Crystal  System  Theory  Remark  Result
α-cristobalite SiO2(101) surface with 4.9 single silanol groups per nm²  band of the O-H stretch of OH bonded to Si (2 modes per cell) at the reacting site before the step Mo(CO)6 → Mo(CO)5* + CO, cell covering 1.6 square nanometres  r2SCAN+rVV10  not checked against measurements  IR intensity per cell from the dynamic dipole normal to the surface 9.1 km/mol
a-Si3N4 surface (4.3 NH2 nm⁻², 4.3 NH nm⁻²)  band of the N-H stretch of NH bonded to two Si (2 modes per cell), cell covering 1.2 square nanometres  r2SCAN+rVV10  not checked against measurements; one small patch, and a learned potential made the glass  IR intensity per cell from the dynamic dipole normal to the surface 6.3 km/mol
otherwise H-covered Si(110)  band of the Ge-H stretch of GeH bonded to Ge and two Si (one mode per cell) at the reacting site before the step GeH3* → GeH* + H2(g) (at two bonded surface atoms (Ge-GeH3 and Ge-H)), 1.3 nm² cell  DFT (PBEsol)  not checked against measurements  IR intensity per cell from the dynamic dipole normal to the surface 8.4 km/mol
hydroxyl-terminated α-Al2O3(0001) (15.3 μ-OH/nm²)  band of the bend of OH bonded to two Al (mixed with the bend of OH bonded to two Al and Hf; the lower in wavenumber of 2 such; 3 modes per cell) at the reacting site after the step O-H* + HfI4 → O-HfI3* + HI, cell covering 1.4 square nanometres  DFT (PBEsol)  not checked against measurements; the product may have lower forms  IR intensity per cell from the dynamic dipole normal to the surface 35 km/mol
clean Si0.75Ge0.25(001)-2×1  band of the Si-H stretch of SiH2 bonded to two Si (2 modes per cell) at the reacting site after the step Si2H6(g) → Si2H5* + H* (at the two atoms of one dimer (bare Si and bare Si)), cell covering 2.4 square nanometres  DFT (PBEsol)  not checked against measurements; the product may have lower forms  IR intensity per cell from the dynamic dipole normal to the surface 35 km/mol
otherwise H-terminated Ge(110)  band of the umbrella of CH3 bonded to Si (one mode per cell) at the reacting site after the step SiH3CH3(g) → SiH2CH3* + H* (at two bonded surface atoms (bare Ge and bare Ge)), cell covering 1.4 square nanometres  rev-vdW-DF2  not checked against measurements; the product may have lower forms  IR intensity per cell from the dynamic dipole normal to the surface 2.4 km/mol
AlN(10-10), with one NH2 on each top Al and one H on each top N  band of the N-H stretch of NH bonded to Al and Hf (one mode per cell) at the reacting site after the step N-H* + Hf(NMe2)4 → N-Hf(NMe2)3* + HNMe2, 0.9 nm² cell  DFT (PBEsol)  not checked against measurements; the product may have lower forms; rough, from few k-points  absolute IR intensity A per cell (E ∥ surface, both directions summed) 6.6 km/mol
hydroxylated monoclinic HfO2(-111) slab carrying 2.3 bridging and 2.3 terminal OH groups per square nanometer  band of the bend of OH bonded to two Hf and Mo (the higher in wavenumber of 2 such; one mode per cell) at the reacting site after the step Mo(CO)6 → Mo(CO)5* + CO, cell covering 1.3 square nanometres  rev-vdW-DF2  not checked against measurements; the product may have lower forms  IR intensity per cell from the dynamic dipole normal to the surface 12 km/mol